First-principles data

DFT (LDA) run on CuAu-ordered copper aluminum selenide, +1.6% uniaxial strain along [110] finished: lowest optical phonon at the zone centre (negative if imaginary) = 51.71 cm⁻¹
MACE-MPA-0 (machine-learned potential) run on In6AlAs6Sb [R3m] finished: lowest optical phonon at the zone centre (negative if imaginary) = 22.45 cm⁻¹
DFT-r2SCAN run on α-PbO2-type germanium(IV) oxide [Pbcn], +5.4% shear strain between [001] and [010] finished: lowest optical phonon at the zone centre (negative if imaginary) = 182.4 cm⁻¹
DFT-r2SCAN run on ordered In0.125Ga0.875P [R3m] finished: lowest optical phonon at the zone centre (negative if imaginary) = 38.55 cm⁻¹, mean lattice thermal conductivity at 300 K = 46.91 W/(m K), lattice thermal conductivity across the c axis at 300 K = 56.07 W/(m K), lattice thermal conductivity along the c axis at 300 K = 28.60 W/(m K), mean lattice thermal conductivity at 300 K with a single isotope of each element = 49.87 W/(m K)
optB88-vdW run on CsF6Rb2Rh [Fm-3m] finished: lowest optical phonon at the zone centre (negative if imaginary) = -112.5 cm⁻¹
PET-MAD-S 1.6 (machine-learned potential) run on CsH2Pt [Cmcm] finished: lowest optical phonon at the zone centre (negative if imaginary) = 25.63 cm⁻¹
DFT-HSE06 run on YZrCu2Sn2 [P-6m2] finished: lowest optical phonon at the zone centre (negative if imaginary) = 93.82 cm⁻¹
SevenNet-l3i5 (machine-learned potential) run on AgBa2Zn3 [R-3m] finished: lowest optical phonon at the zone centre (negative if imaginary) = -62.26 cm⁻¹